First-principles data

* ScInO3 (space group R3c): r2SCAN meta-GGA formation enthalpy -2.8 eV atom⁻¹
* CuSeO4 (space group P-1): r²SCAN+U+rVV10 formation enthalpy -0.8 eV atom⁻¹ [measured: CuSeO4 (phase not stated): formation enthalpy = -114.36 kcal/mol (298 K)]
* RbTl3Cl2F2 (space group R-3m): DD-RSH-CAM with spin-orbit coupling calculated electronic band gap 4.0 eV
* Sr4NiPd3B4N4 (space group P-42m): r2SCAN meta-GGA surface energy of the most stable facet and termination 0.62 J/m2, work function of the most stable termination of the lowest-energy surface 1.29 eV
* Cd5Ga6O14 (space group Cmc21): r2SCAN meta-GGA elastic shear modulus 35 GPa, elastic modulus (E) 94 GPa
* Ca2AlNbO6 (space group P21/c): r2SCAN meta-GGA elastic shear modulus 110 GPa, elastic modulus (E) 277 GPa
* LuTiSi (space group P4/nmm), (001)-oriented surface: DFT (PBEsol) electron work function 3.1 eV
* BeF2 (space group Cmcm): r2SCAN meta-GGA elastic shear modulus 25 GPa, elastic modulus (E) 60 GPa
* Rb2SrB3CN2 (space group P1): r²SCAN+rVV10 net magnetization 0.0 μB/atom
* Sr3Ru3O13 (space group P-1): r2SCAN meta-GGA volume 15 Å³/atom
* Ba7Sr16MgFe16N32 (space group P1): HSE06 hybrid DFT calculated electronic band gap 1.9 eV
* Zr3Ni (space group I-42m): r2SCAN meta-GGA mean formation energy of a set of vacancies 1.45 eV